DFT results

formula & symmetry & system & method & remark & result \\
\hline
La-substituted polar orthorhombic Hf0.5Zr0.5O2 with La on 6.25% of cation sites and 1.56% of the O sites vacant to compensate it & - & (001) film, biaxial strain ε = +3%, one Hf15Zr15La2O63 quasirandom cell, lowest-lying unconstrained +P to −P path found, 32 f.u. & DFT (LDA) & not checked against measurements & polarization switching barrier 34.2 meV per formula unit \\
the reaction CH3C(O)O* + O* → CH2C(O)O* + OH* on Rh(111) & - & - & RPBE//rev-vdW-DF2 & - & activation energy relative to the separately adsorbed reactants 2.05 eV \\
gaseous Zr(NMe2)3(OEt) & - & - & PBE0-D3(BJ) & - & permanent dipole moment 0.44 D; HOMO level -5.86 eV; calculated HOMO–LUMO gap 5.56 eV; zero-point correction 821.9 kJ mol⁻¹; standard entropy S° at 298 K 638 J/(mol K); calculated harmonic wavenumber of the strongest IR absorption band 2963 cm^-1 \\
decomposition of a surface-bound C6 chain to 2 CCC adsorbates on silicon-terminated NbSi2(10-12) & - & chain-C6: a chain of bare carbon atoms & optB88-vdW//rev-vdW-DF2 & the same calculation in rev-vdW-DF2 missed its lab check; the surface itself rearranges & E_a from the adsorbed reactant 1.62 eV \\
diamond-cubic germanium & Fd-3m & gallium on a lattice site (Ga_Ge), defect charge of -1 & DFT-r2SCAN & - & nearest-neighbor Ga–Ge distance (4 Ge atoms) 2.43 Å; Ga–Ge bond-stretching stiffness for each of the 4 Ge atoms closest to Ga 6.8 eV/Å² \\
Cl–Cu pair (neutral atoms, isolated) & - & lowest electronic state found, relative to the separated-atom limit & scalar-relativistic PBE0 & not checked against measurements & energy relative to the separated atoms at R = 0.2 Å 9314.3 eV; energy relative to the separated atoms at R = 0.25 Å 5807.6 eV; energy relative to the separated atoms at R = 0.3 Å 3756.4 eV; energy relative to the separated atoms at R = 0.35 Å 2515.3 eV; energy relative to the separated atoms at R = 0.4 Å 1753.3 eV; energy relative to the separated atoms at R = 0.45 Å 1270.4 eV \\
Zn and Si co-doped wurtzite GaN (16.7% and 16.7% of cation sites, respectively) & - & zero external stress, single Ga32Zn8Si8N48 SQS cell, concerted ferroelectric switching via layered hexagonal geometry & DFT-PBEsol & the same calculation in r2SCAN+rVV10 missed its lab check; real films switch at far lower fields & intrinsic coercive field from the maximum slope of the switching path, forward 41.9 MV/cm; E_c,int from the path's maximum slope, backward direction 42.5 MV/cm \\
gaseous AlBr & - & name: aluminium monobromide & r2SCAN-D4//ωB97X-D3(BJ) & - & IP_ad 8.80 eV \\
AlN(10-10), with one NH2 on each top Al and one H on each top N & - & surface N atom (bonded to 3 Al, and to Al of the adsorbate; 1.7 Å below the adsorbate-free surface's top heavy atom) beside the adsorbed product of the step N-H* + AlMe3 → N-AlMe2* + CH4, coverage 1.08 per nm² & r2SCAN+rVV10 & the product may have lower forms & shortest N-Al bond distance 1.88 Å; longest N–Al bond length 1.90 Å; N–Al(ads) bond length 1.94 Å \\
Ir(cyclo[C(CHCH3)CHCHCHCH])(chd) adsorbed on Ir(111) & - & chd: 1,3-cyclohexadiene & rev-vdW-DF2 & - & net QTAIM charge on the adsorbate -0.07 e; adsorption-induced work function shift Δφ for a surface area of 1.61 nm² per adsorbate -1.41 eV; highest harmonic wavenumber of the adsorbate 3066 cm^-1 \\
monoclinic HfO2 (P21/c) missing 6.25% of its O atoms, with the resulting vacancies uncompensated & - & variable-cell relaxation to zero stress, Hf32O60 supercell & HSE06 on r2SCAN+rVV10 geometries & not checked against measurements & highest occupied state relative to that of the ferroelectric Pca2_1 phase (anion alignment) 0.17 eV; anion-aligned conduction band edge, with the polar Pca21 phase's conduction band edge as zero 0.31 eV \\
CF3 bound to hydroxylated monoclinic ZrO2(-111), areal density of bridging OH 4.5/nm² & - & molecularly adsorbed at 0.75 per nm² & r2SCAN+rVV10 & the gap nearly closes, so it's sensitive to the cell and method; a bond of the surface opens & deformation energy of the surface 2.96 eV; ΔE_def of the adsorbate 0.32 eV; adsorbate-surface interaction energy relative to the deformed fragments -4.32 eV; change in nonlocal dispersion energy on adsorption -0.13 eV; zero-point vibrational energy difference upon adsorption 0.07 eV; highest harmonic vibrational frequency of the adsorbate 1334 cm^-1 \\
gaseous CdCl⁺ & - & singlet, cation of: cadmium monochloride & ωB97X-D3(BJ) & - & distance between the cadmium and chlorine atoms 2.233 Å \\
gaseous SnCl2(NMe2) & - & name: dichloro(dimethylamido)tin & ωB97M-V without VV10//ωB97X-D3(BJ) & not checked against measurements & rotationally averaged electronic polarisability in the static limit 16.3 Å³ \\
bare Ru(0001) slab & - & surface Ru atom (bonded to H and 9 Ru, and to Si of the adsorbate; 0.1 Å above the adsorbate-free surface's top heavy atom; one of 2 alike) beside reacted SiH2I2 (split into Si (on Ru), 2 × H (on Ru) and 2 × I (on Ru)), surface coverage 0.99 nm⁻² & PBEsol ΔSCF on r2SCAN+rVV10 geometries & its lab check passed, but had no case like this; other products may be lower & ruthenium 3d5/2 electron binding energy below the Fermi level after calibration against a single experimental peak 279.68 eV; Ru 3d5/2 CLS relative to the substrate component -0.32 eV \\
Nb-on-Ta substitutional defect at the 180° ferroelectric domain wall parallel to (11-20) in R3c LiTaO3 & - & on the Y wall with the defect in charge state 0 at (0, 0, 0) of the paraelectric parent's rhombohedral cell, one defect every 81 Å² of wall & HSE06 on r2SCAN+rVV10 geometries & not checked against measurements & binding energy of the defect to the domain wall, positive for attraction -0.008 eV; energy difference between the two domains (absolute value) 0.001 eV \\
unpassivated NiO(100) surface & - & etch step *Ni + *OH + HBr(g) → *Ni-Br + H2O(g) (HBr turning OH into H2O; once the site has reacted with 1 HBr), 1.38 nm² surface cell & RPBE//r2SCAN+rVV10 & not checked against measurements; a barrierless path may exist; no Hubbard U & activation energy from the adsorbed state 0.50 eV; energy of the TS referenced to the separated reactants 0.43 eV; reverse activation barrier relative to the adsorbed products 0.37 eV \\
Be–Cr pair (neutral atoms, isolated) & - & best candidate found for the electronic ground state & scalar-relativistic r2SCAN & - & energy spacing of the two most stable electronic configurations identified at an interatomic distance of 0.07 Å 0.17 eV; energy spacing of the two most stable electronic configurations identified at an interatomic distance of 0.1 Å 0.19 eV; energy spacing of the two most stable electronic configurations identified at an interatomic distance of 0.125 Å 0.09 eV; energy spacing of the two most stable electronic configurations identified at an interatomic distance of 0.15 Å 0.61 eV; energy spacing of the two most stable electronic configurations identified at an interatomic distance of 1 Å 0.67 eV; energy spacing of the two most stable electronic configurations identified at an interatomic distance of 1.1 Å 0.06 eV \\
non-crystalline V3Si & - & simulated melt quench, clamped nuclei & r2SCAN + Kubo-Greenwood on PBEsol geometries & this method missed its lab check on glasses; a learned potential made the glass & electrical resistivity in the T → 0 limit 167 micro-ohm cm \\
non-crystalline In2O3 & - & O atom (of those within 4 Å) whose 1s level changes most at an O vacancy (charge 0) & HSE06 ΔSCF on r2SCAN geometries & not checked against measurements; a learned potential made the glass; most sites may ionize in a larger cell; some sites aren't minima in HSE06; some sites include a lasting rearrangement of the glass & mean O 1s binding energy of 12 sites minus that of all O atoms in the defect-free film 0.07 eV; ΔBE(O 1s) relative to the O mean in the defect-free film (min of 12 sites) -0.34 eV; maximum ΔE_B(O 1s) over 12 sites, referenced to the mean for O in the defect-free film 0.48 eV; 1σ width of the O 1s core-level shift (CLS) distribution for 12 sites 0.29 eV; average O 1s binding energy shift of the 5 O atoms coordinated by 3 In, with respect to the O average in the defect-free film -0.02 eV; average O 1s binding energy shift of the 7 O atoms coordinated by 4 In, with respect to the O average in the defect-free film 0.13 eV \\
Ni3Sn2 & Pnma & r2SCAN structure, axes b < a < c & r2SCAN + SOC & - & (ρ₀λ)_a, constant mean free path 10.4 ×10⁻¹⁶ Ω m²; (ρ₀λ)_b, constant mean free path 17.0 ×10⁻¹⁶ Ω m²; ρλ along the c axis at constant λ 20.7 ×10⁻¹⁶ Ω m²; product of bulk resistivity and electron mean free path ρ_0λ (constant λ, conductivity averaged over directions) 14.8 ×10⁻¹⁶ Ω m² \\
intralayer Se interstitial in freestanding monolayer 2H-WSe2 under 2% biaxial tensile strain & - & - & DFT-HSE06 & the same atoms are lower as another defect; such sites, shapes and spins missed their lab check & M_tot (spin only, q = +2) 0.0 μB; M_tot (spin only, q = +1) 1 μB \\
homonuclear pair of neutral aluminum atoms in isolation & - & state: lowest found, ratio: interaction energy / unscreened nuclear repulsion energy & scalar-relativistic r2SCAN & not checked against measurements & screening function at r = 0.8 Å 0.0346; screening function at r = 0.9 Å 0.0253; screening function at r = 1 Å 0.0192; screening function at r = 1.1 Å 0.0149; screening function at r = 1.2 Å 0.0118; screening function at r = 1.3 Å 0.00935 \\
the aqueous half-reaction [Au(H2O)4]³⁺ + 2 e⁻ ⇌ [Au(H2O)2]⁺ + 2 H2O & - & - & ωB97M-V/SMD//B3LYP-D4 with no outer waters and a literature proton hydration energy & this method missed its lab check; the method's mean absolute error on like measurements is 0.49 V & standard redox potential (vs. SHE) 2.44 V \\